[PBE] AlZr2N MAX phase, O_N center, on 1 of 8 sublattice sites: substitution energy E_sub = -1.18 eV